First-principles data

When CaDyCuTe3 (P21/m) is calculated with r2SCAN+rVV10, the energy separation ΔE to the next valence band is 0.16 eV.
We ran r2SCAN+rVV10 on Ba6AsP2Cl3 (#12) and found that its conduction-band effective mass is 0.47 m_0.
We ran r2SCAN meta-GGA on RuMo4Nb5 (#123) and found that its shear elastic modulus is 85.3 GPa, its Young's modulus of elasticity is 228 GPa, its Poisson's ratio (μ) is 0.33, its ρ is 9.54 g/cm^3, its bulk modulus −V(∂P/∂V) is 230 GPa and its universal elastic anisotropy (A_U) is 0.69.
We ran r2SCAN meta-GGA on Ag2Mg4Ba (#136) and found that its ΔH_f is -0.19 eV per atom.
When In4Co (#229) is calculated with r2SCAN meta-GGA, the magnetisation μ_0M is 0.13 T and the spin polarization of the density of states at the Fermi level is -1 %.
We ran r2SCAN+rVV10 on C30H20Cu4N2O16 (#2) and found that its net magnetic moment μ is 0.00 Bohr magnetons per atom.
When Sc8P3S4 (#12) is calculated with r2SCAN meta-GGA, the real permittivity ε′ at 633 nm is 0.14 and the imaginary dielectric function ε_2(633 nm) is 6.1.
We ran r2SCAN meta-GGA on Ca3BaSi10O6N12 (#1) and found that its theoretical minimum direct energy gap is 4.12 eV.
We ran r2SCAN meta-GGA on C15 LuRh2 (Fd-3m) and found that its K_0 is 179 GPa.
When BiCdSb (#1) is calculated with r2SCAN+rVV10, the intraband plasma frequency is 5.38 eV, the Fermi velocity v_F (rms) is 8.80 ×10⁵ m/s, the electrical resistivity times electron MFP is 16.0 ×10⁻¹⁶ Ω m², the minimum plasma frequency is 4.78 eV, the maximum plasma frequency is 6.17 eV and the ρ × λ (best axis) is 13.0 ×10⁻¹⁶ Ω m².
When Co3P4O14 (#2) is calculated with r2SCAN+U, the avg. Bader charge (Co) is 1.71 e, the avg. Bader charge (P) is 3.88 e and the avg. Bader charge (O) is -1.48 e.
We ran r2SCAN+rVV10 on C15H12AuNO2 (#2) and found that its Bader volume averaged over N sites is 17.8 Å3, its Bader volume averaged over H sites is 6.3 Å3, its Bader volume averaged over Au sites is 32.1 Å3, its Bader volume averaged over C sites is 10.4 Å3 and its Bader volume averaged over O sites is 15.6 Å3.
When PdYSb (#186) is calculated with r2SCAN meta-GGA, the partial DOS of Y 4d states at E_F per eV and Y atom is 0.13, the partial DOS of Pd 4d states at E_F per eV and Pd atom is 0.028, the partial DOS of Sb 5s states at E_F per eV and Sb atom is 0.003 and the partial DOS of Sb 5p states at E_F per eV and Sb atom is 0.053.
When ZrNi2Ga5 (I4/mmm) is calculated with r2SCAN meta-GGA, the ΔH_f is -0.47 eV per atom.
When Ti4Cr2Ba2O13 (#12) is calculated with r2SCAN+U, the net magnetic moment μ is 0.00 Bohr magnetons per atom.
When Ta3GaC2 (P63/mmc) is calculated with r2SCAN meta-GGA, the single-crystal elastic constant C11 is 465 GPa, the single-crystal elastic constant C12 is 134 GPa, the single-crystal elastic constant C13 is 152 GPa, the single-crystal elastic constant C33 is 392 GPa and the single-crystal elastic constant C44 is 173 GPa.
When ZrMgSc2 (#160) is calculated with r2SCAN meta-GGA, the L* (CIELAB colour) is 80, the CIE 1976 a* coordinate is 5, the b* coordinate in CIELAB colour space is 8 and the C* value in CIELAB color space is 9.
When USrRb2Se4 (#10) is calculated with r2SCAN+rVV10, the effective mass of electrons at an angle of 2° to the crystallographic a axis is 2.0 m_0 and the effective electron mass in the b direction is 2.0 m_0.
We ran r2SCAN meta-GGA on Ca3SeF3 (#148) and found that its density-of-states mass of conduction electrons is 2.3 m_0, its conduction-band effective DOS at room temperature is 8.8e+19 per cm³, its energy difference between the first and second conduction bands is 0.50 eV, its hole effective mass m_h* is 5.0 m_0, its hole density-of-states effective mass is 12 m_0 and its effective DOS N_v (T = 300 K) is 1.1e+21 per cm³.
We ran r2SCAN meta-GGA on Sn2AuLa (#71) and found that its absorption cross section per particle volume (C_abs/V) for a small sphere immersed in water, 400 to 700 nm is 13 μm²/μm³ and its absorption cross section per particle volume (C_abs/V) for a small sphere immersed in water, 700 to 1350 nm is 5.4 μm²/μm³.
We ran r2SCAN meta-GGA on CoLa2CaBa (#123) and found that its shear elastic modulus is 13.7 GPa, its Young's modulus of elasticity is 33.7 GPa, its Poisson's ratio (μ) is 0.23, its ρ is 4.65 g/cm^3, its bulk modulus −V(∂P/∂V) is 19.5 GPa and its universal elastic anisotropy (A_U) is 0.42.
When NbO2F (P212121) is calculated with r2SCAN meta-GGA, the energy separation ΔE to the next valence band is 0.00 eV.
When PbGa2NpCl8 (P2/m) is calculated with r2SCAN+rVV10, the V/N is 30.6 Å3/atom.
When Mo2Ca2Sr3BaO12 (#160) is calculated with HSE06 hybrid DFT, the theoretical E_g (with SOC) is 3.42 eV.
When AlKBr6 (#1) is calculated with r2SCAN+rVV10, the theoretical minimum direct energy gap is 2.52 eV.
We ran r2SCAN+rVV10 shifted to the HSE06 gap on IrAsBr2 (#156) and found that its theoretical absorption onset relative to the band gap is 0.55 eV, its direct absorption edge (α = 10 μm⁻¹) is 3.00 eV, its α at 589 nm (direct transitions only) is 0.00 per μm and its maximum theoretical PV efficiency for a 0.5-micrometer-thick absorber (direct absorption only) is 5.3 %.
We ran r2SCAN+U on PbCdMn2F8 (Cmmm) and found that its paramagnetic Curie–Weiss temperature is -6.8 K.
When RaAlBO3F2 (#176) is calculated with r2SCAN meta-GGA, the electronic band gap at the r2SCAN level without SOC is 6.67 eV.
We ran r2SCAN meta-GGA on AuDyGe (#186) and found that its ΔH_f is -0.93 eV per atom.
We ran r2SCAN meta-GGA on Sn2LaCa3 (#26) and found that its V/N is 32.7 Å3/atom.
We ran r2SCAN meta-GGA on MnCr3Zr2 (#12) and found that its Mn atomic magnetic moment μ(Mn) is 3.11 Bohr magnetons.
We ran r2SCAN meta-GGA on Ca7SrBa2 (#65) and found that its partial DOS of Ba 5d states at E_F per eV and Ba atom is 0.89, its partial DOS of Sr 4d states at E_F per eV and Sr atom is 0.73 and its partial DOS of Ca 3d states at E_F per eV and Ca atom is 0.48.